Task: estimate the r²SCAN+rVV10 result for a free-standing (110) slab of monoclinic (P21/c) Hf0.5Zr0.5O2 with 8 cation layers (Hf and Zr in alternate planes, at -3% biaxial strain, bare) (remark: not checked against measurements).
Answer: σ11 for bulk material strained to match the film (axis 1 along the 5.11 Å in-plane cell edge, tension positive) -7.63 GPa, bulk stress σyy at the same strain (y in-plane and perpendicular to the 5.11 Å cell edge, tension positive) -14.39 GPa, absolute in-plane shear stress of the equally strained bulk along the 5.11 Å lattice vector 0.83 GPa, σ_surf along the 5.11 Å cell vector (tension-positive convention) -3.97 N/m, diagonal component of the surface stress tensor perpendicular to the 5.11 Å lattice vector (tension taken as positive) 0.56 N/m and abs. shear surface stress (along the 5.11 Å cell axis) 0.69 N/m